First-principles data

DFT-LDA predicts that orthorhombic Al2Pt2Co2NbTi (space group C222) (remark: doubtful: it includes the strain energy of another functional's geometry) has a formation enthalpy of -0.65 eV per atom.
HSEsol predicts that a (101) slab of tetragonal Al3ZnCo2 (space group P4/mmm) (10.9 Å slab) (remark: doubtful) has an E_vac − E_F of 4.18 eV.
GGA-PBEsol predicts that Ca substituting for Sr in Sr2AuCu3Sn4 (space group C222) (1 in 6) has a substitution energy of 0.26 eV.
HSE06 hybrid DFT gives a (100) slab of monoclinic Zn3CaGe2 (space group C2/m) (21.5 Å slab) a theoretical electronic band gap of 0.00 eV.
optPBE-vdW gives a (001) slab of monoclinic TiSiO4 (space group P2_1/c) (9.5 Å slab) an EA of 4.53 eV.
r2SCAN meta-GGA gives a (10-10) slab of hexagonal CrTiAs (space group P-62m) (5.7 Å slab) (remark: doubtful) a specific surface energy of 1.61 J/m2.
MS-B86bl gives the (10-11) surface of Au2SnSb2 (space group R-3m) (10.6 Å film) an E_vac − E_F of 4.53 eV.
HSE06 hybrid DFT gives a (001) slab of InLiSi2O6 pyroxene (7.6 Å slab) a valence band maximum below the vacuum level of 7.08 eV.
r2SCAN0 gives C(S) (site 1 of 3) in orthorhombic Cu2AgPS4 (space group Pmn2_1) (1-in-16 replacement) (remark: doubtful) a theoretical largest gap near E_F of 1.812 eV.
r2SCAN+D4+SOC gives I(Se) in orthorhombic Zn3Se2Te (space group Imm2) (1-in-10 replacement) (remark: doubtful: it includes the strain energy of another functional's geometry) a substitution energy of 2.14 eV.
HSE06 hybrid DFT gives a (100) slab of tetragonal Pt4Rh4Mo (space group I4/mmm) (16.3 Å slab) a theoretical electronic band gap of 0.00 eV.
r2SCAN meta-GGA predicts that monoclinic CrWMo2Ta2N6 (space group Cm) has a theoretical electronic band gap of 0.00 eV.